Computed values

compound; space group; system; method; remark; result; experimental value
Mo₂S₃Se; Pm, monoclinic; neutral vacant Mo site (Vac_{Mo}) (next to 4 S and 2 Se), 36-atom supercell, referenced to the pure elements; r2SCAN+D3(BJ); -; energy of formation 7.0 eV; -
In₂MgSb; Cm, monoclinic; -; SevenNet-0 (machine-learned potential); without LO-TO splitting; highest phonon wavenumber at q = 0 (without LO–TO splitting) 185 cm^-1; -
2H-tin disulfide; -; 2D slab, 3-layer slab; HSE06@PBE; -; E_vac − E_CBM 5.0 eV; SnS2 (P-3m1): electron affinity 4.16 eV (single crystal, 300 K, slight surface contamination, possible band bending, XPS and IPES)
BrClI₂In₄; Cm, monoclinic; -; GGA-PBE; doubtful: it includes the strain energy of another functional's geometry; In₂ClI–In₂BrI mixing energy (C2/m endmembers as reference) 1.478 meV/atom; -